With BEEF-vdW on rev-vdW-DF2 geometries, we obtain for an ordered monolayer of the phosphonic acid C12H24F3O3P (R-PO(OH)2 → RPO3H* + H*, R = 12,12,12-trifluorododecyl, H* on a surface anion) on TiO<sub>2</sub>(101) (anatase, clean surface) (remark: not checked against measurements; a small difference, which magnifies errors) a reaction energy ΔE<sub>r</sub> per molecule inserted into the monolayer (from 2.58 to 3.45 molecules/nm², negative if downhill) of -2.0 eV.